Calculated properties

We ran DD-r2SCANH with spin-orbit coupling on SnMgAc2O6 (R-3) and found that its calculated band gap is 6.68 eV. We ran DFT (r2SCAN) on ThTe (Pm-3m) and found that its share of sunlight that a flat surface absorbs is 51 %, its plasmonic quality −ε1/ε2 at 633 nm is 0.00, its reflectance at 633 nm is 43 % and its transmittance of daylight through a film 10 nm thick is 46 %. We ran DFT (r2SCAN) on Ni5LaH6 (P3m1) (remark: the magnetic order is undecided) and found that its largest atomic moment is 0.35 μB, its magnetisation is 0.10 T and its size of the spin polarisation at Fermi level is 2 %. When Rb2ScInO4 (Pmma) is calculated with PBEsol, with HSE06's band energies, the momentum relaxation time of electrons is 21 fs, the electron mobility from full matrix elements, along the best axis is 120 cm²/(V s), the electrons' density-of-states mass on HSE06's bands is 0.35 mₑ, the size of the Seebeck coefficient with 10¹⁸ electrons per cm³, by that model is 310 μV/K and the weighted electron mobility, the mobility times the density-of-states mass to the power 3/2 is 22 cm²/(V s). We ran hybrid DFT (HSE06) on ZnCuP (F-43m) and found that its calculated least direct gap is 1.10 eV. We ran DFT (r2SCAN) on Lu2RbF7 (Cmmm) and found that its volume is 14.9 Å³ per atom. When BeLi6O4 (Pban) (temperature: 300, bands: hse06, carriers: holes, doping: 19) is calculated with strained cells' levels (r2SCAN, without spin-orbit coupling), the holes' deformation potential is 2.3 eV. When ZrHfNaTe3 (R3m) is calculated with phonons alone in PBEsol, at 300 K, the mean free path of electrons at 300 K is 4.2 nm.